DFT results

r²SCAN gives Na2CaCd2Te4 in C2/m, no. 12 a mean distance from the Na site to its 10 nearest neighbours of 3.682 Å.